According to optB86b-vdW, ZrWSe2Te2 in P2/m has a heat of formation of -0.57 eV/atom. At the rVV10 level, V3MoS5Se3 in P3m1 shows a heat of formation of -0.85 eV/atom. At the LAK level, HfPdCoSi2 in #119 shows a heat of formation of -0.47 eV/atom. At the r2SCAN meta-GGA level, InGa3P2Sb2 in #160 shows a heat of formation of -0.24 eV/atom. At the DFT (PBEsol) level, MnGa2S3O in #1 shows a heat of formation of -0.88 eV/atom. According to PET-OMat-S (machine-learned potential), cobalt digermanide (CoGe2) in #140 has a heat of formation of -0.13 eV/atom. According to rev-vdW-DF2, Al2TeSe in R3m has a heat of formation of -0.53 eV/atom. According to PBEsol+D3(BJ), Mg2Cd2SeS3 in P1 (remark: doubtful: it includes the strain energy of another functional's geometry) has a heat of formation of -0.95 eV/atom. At the DFT (PBEsol) level, La2PdCu3 in #25 shows a heat of formation of -0.34 eV/atom. According to DFT-LDA, ordered MoGe0.25Si1.75 in #25 has a heat of formation of -0.53 eV/atom. At the AM05 level, TiTaW2Si2 in #42 (remark: doubtful: it includes the strain energy of another functional's geometry) shows a heat of formation of -0.50 eV/atom. According to DFT-LDA, Cs2LiInF6 in P-3m1 has a heat of formation of -2.92 eV/atom. According to N12, VCoAs in P4/nmm has a heat of formation of -0.40 eV/atom. At the WC level, ordered Mg0.8Zn0.2O in #12 (remark: doubtful: it includes the strain energy of another functional's geometry) shows a heat of formation of -2.50 eV/atom. According to vdW-DF-cx, Pb4Bi2O in #139 has a heat of formation of -0.27 eV/atom. At the r²SCAN+rVV10 level, MgOsO4 in #13 shows a heat of formation of -1.73 eV/atom. At the HSE06 hybrid DFT level, MgCu2Zn4 in #139 (remark: doubtful: it includes the strain energy of another functional's geometry) shows a heat of formation of -0.05 eV/atom. At the DFT (PBEsol) level, CaMg5N4 in C2 shows a heat of formation of -0.77 eV/atom. At the r²SCAN+D3(BJ) level, BeCdGeO4 in I-4 (remark: doubtful: it includes the strain energy of another functional's geometry) shows a heat of formation of -2.03 eV/atom. According to WC, V4NbGe4 in I4/m (remark: doubtful: it includes the strain energy of another functional's geometry) has a heat of formation of 0.04 eV/atom. According to MACE-MPA-0 (machine-learned potential), ZrAgCd2 in #123 has a heat of formation of -0.03 eV/atom. At the DFT (PBEsol) level, MoTi5N6 in #123 shows a heat of formation of -1.65 eV/atom. According to MACE-MPA-0 (machine-learned potential), Ag2TeI4 in #87 has a heat of formation of -0.33 eV/atom. According to DFT (PBEsol), ordered AlAs0.25Sb0.75 in #121 has a heat of formation of -0.19 eV/atom. At the PET-OMat-S (machine-learned potential) level, ordered InP0.25As0.75 in #156 shows a heat of formation of -0.23 eV/atom. At the SevenNet-0 (machine-learned potential) level, ZrV2TaN4 in P2/m shows a heat of formation of -1.14 eV/atom. According to HSE06 hybrid DFT, La4ZrPb3O4 in I4mm has a heat of formation of -2.13 eV/atom. At the BLYP level, NaIn2Cl3 in #71 (remark: doubtful: it relaxed to a cell whose proportions differ from the given one's by over 8%) shows a heat of formation of -1.31 eV/atom. According to RPA@r²SCAN, Nb2WMo in Fm-3m has a heat of formation of -0.08 eV/atom. At the DFT (PBEsol) level, In2ScTi5Ag4 in I4/mmm shows a heat of formation of -0.07 eV/atom. At the DFT (PBEsol) level, In3SeS in #10 shows a heat of formation of -0.38 eV/atom. According to RPA@r²SCAN, MgNb2Ti in #123 has a heat of formation of 0.15 eV/atom.